Calculated properties

With r2SCAN, we obtain for MgAl2Te4 (#82) a shear modulus of 17 GPa and a Young's modulus of 42 GPa.
With r2SCAN+D4, we obtain for La4P2I3 (P-3m1) a shear modulus of 15 GPa and a Young's modulus of 39 GPa.
Calculations on Ba2CuScO4 (#123) with r2SCAN+U+rVV10 yield a shear modulus of 38 GPa and a Young's modulus of 100 GPa.
With r2SCAN, we obtain for Ca3Pb2O7 (#36) a shear modulus of 50 GPa and a Young's modulus of 132 GPa.